Simulation summary

RPBE run on B solute at the Σ13 (31-40)/[0001] symmetrical tilt grain boundary of hcp Ru, one solute atom per 0.83 nm² (remark: the same calculation in r2SCAN missed its lab check) finished: energy change on moving the solute from an interstitial site in bulk Ru to the most stable segregation site = -1.64 eV
ωB97M-V without VV10//ωB97X-D3(BJ) run on gaseous SiCl(NHMe), name: chloro(methylamido)silicon (remark: not checked against measurements) finished: average static electronic dipole polarizability = 10.0 Å^3
r2SCAN run on a-InGaO (In:Ga = 3:1), O atom (bonded to 3 In; to 4 In without the defect; 2.69 Å from the defect) at an O vacancy holding one H (charge +1; as H on metal; the missing O was bonded to 3 In and 1 Ga; nearest metals In at 2.1 Å, In at 2.4 Å, In at 2.5 Å, Ga at 3.2 Å and Ga at 3.4 Å) (remark: such values missed their lab check; a learned potential made the glass; includes a lasting rearrangement of the glass) finished: oxygen-17 quadrupolar coupling C_Q = 4.93 MHz, electric-field-gradient (EFG) asymmetry η = 0.75
RPBE-D3//r2SCAN+rVV10 run on TiCl4 on hydroxylated rutile SnO2 (110) with 4.7 on-top OH and 4.7 bridging OH groups per nm², coverage 0.78 per nm², intact (remark: not checked against measurements; depends on the slab's thickness) finished: adsorption energy E_ads (negative = exothermic) = -0.53 eV